Computed values

amorphous Sb30Te70 by r2SCAN with HSE06's shift (remark: a learned potential made the glass) → refractive index at 1550 nm 5.131